First-principles data

ordered PbSe0.5Te0.5 (P4/nmm) ((001) in-plane biaxial strain of +2.4%) was studied in DFT-HSE06, where its average volume per atom equals 34 Å³/atom.

Within DFT-r2SCAN, BiSb5WO12 (P1) (remark: doubtful) is found to have a hole effective mass (harmonic mean over directions) of 1.192 m0.

Co6Zn3SiGe2 (Cmmm) was studied in DFT-r2SCAN, where its DOS within ~0.4 eV of E_F equals 0.555 states/eV per atom, its highest phonon frequency at q = 0 for the cell used in the calculation equals 354.0 cm-1 and its mixing enthalpy with respect to P4/mmm Co2ZnSi and P4/mmm Co2ZnGe equals 9.651 meV per atom.

Within DFT-HSE06, Hg2SrGe2 (I4/mmm) (in the SrHg2In2 lattice) is found to have a calculated electronic band gap of 0.0 eV.

Within PET-OMAD-S (machine-learned potential), MgLu3N (Pm-3m) is found to have a B_0 of 88 GPa.

Within HSE12, HgCs2GeSe4 (I-42m) is found to have a calculated electronic band gap of 2.9 eV.

AsSeBr (R3m) (on the lattice of SbSeBr) was studied in HSE06+D3(BJ), where its calculated minimum direct band gap equals 1.719 eV.

ZnMg5Se (P4/mmm) was studied in DFT-PBEsol, where its C33 equals 59.96 GPa, its C44 equals 4.91 GPa, its Voigt-Reuss-Hill Poisson ratio ν_VRH equals 0.407, its v_L (polycrystal) equals 4.192 km/s, its shear sound speed (polycrystalline) equals 1.663 km/s and its elastic-constant Debye temperature T_D equals 201.1 K.